Simulation summary

According to r²SCAN, SrNiAuSn2 (space group P4/nmm) has a quadrupole coupling size (Ni) of 7.51 MHz and a highest NQR line (Ni) of 3.75 MHz.
According to r²SCAN+rVV10, SrCaPtAl (space group R3m) has a colour CIELAB (L*) of 79, a colour CIELAB (a*) of 5, a colour CIELAB (b*) of 2 and a colour CIELAB (C*) of 6.
At the r²SCAN+rVV10 level, Rb2Sn2SeS2 (space group C2/m) shows an electron density of states mass of 1.7 m_e, an effective density of conduction states at 300 K of 5.5e+19 per cm³, a distance to the next conduction band of 1.42 eV, a hole mass of 0.63 m_e, a hole density of states mass of 1.1 m_e and an effective density of valence states at 300 K of 2.7e+19 per cm³.
At the r²SCAN level, Na5VO4F2 (space group Amm2) shows an electrons per atom (filled shells, V 3d) of 3.0, a band centre from the valence band top (filled shells, V 3d) of -2.57 eV, an electrons per atom (filled shells, O 2p) of 5.0, a band centre from the valence band top (filled shells, O 2p) of -1.45 eV, an electrons per atom (filled shells, F 2p) of 5.8 and a band centre from the valence band top (filled shells, F 2p) of -2.23 eV.
At the r²SCAN+rVV10 level, Rb3Dy3TeS8 (space group R-3m) shows an electrons per atom (filled shells, Rb 4p) of 6.0, a band centre from the valence band top (filled shells, Rb 4p) of -10.41 eV, an electrons per atom (filled shells, Dy 5d) of 1.8, an electrons per atom (filled shells, Te 5s) of 2.0, a band centre from the valence band top (filled shells, Te 5s) of -10.84 eV and an electrons per atom (filled shells, Te 5p) of 2.9.
According to r²SCAN, V12MoSn3 (space group Pmmm) has an electrons per atom (filled shells, V 3d) of 4.0, a band centre from the Fermi level (filled shells, V 3d) of -1.44 eV, an electrons per atom (filled shells, Mo 4d) of 5.4, a band centre from the Fermi level (filled shells, Mo 4d) of -2.28 eV, an electrons per atom (filled shells, Sn 5s) of 1.3 and a band centre from the Fermi level (filled shells, Sn 5s) of -8.57 eV.
At the r²SCAN level, LaPtIn4 (space group Cmcm) shows a reflectance (450 nm) of 58 %, a reflectance (550 nm) of 60 %, a reflectance (633 nm) of 62 % and a reflectance (650 nm) of 63 %.
At the r²SCAN+rVV10 level, TaV3Te8 (space group R-3m) shows a magnetisation of 0.18 T and a spin polarisation at Fermi level of 64 %.
According to r²SCAN + spin-orbit coupling, Tl3InBr4 (space group I4/mmm) has a valence spin splitting of 0.00 meV, a valence spin splitting coefficient α of 0.00 eV Å, a conduction spin splitting of 0.00 meV and a conduction spin splitting coefficient α of 0.00 eV Å.
According to r²SCAN, Pt6Bi2As (space group C2/m) has a quadrupole coupling size (As) of 27.7 MHz and a highest NQR line (As) of 14.5 MHz.
At the r²SCAN level, Zr6FePd2 (space group P-62m) shows a mean Bader basin volume (Zr) of 17.5 Å³, a mean Bader basin volume (Fe) of 20.1 Å³ and a mean Bader basin volume (Pd) of 25.7 Å³.
According to r²SCAN+rVV10, LiAg2Cl6 (space group P21/c) has an electrons per atom (filled shells, Ag 4d) of 9.4, a band centre from the Fermi level (filled shells, Ag 4d) of -3.90 eV, an electrons per atom (filled shells, Cl 3p) of 5.4 and a band centre from the Fermi level (filled shells, Cl 3p) of -2.31 eV.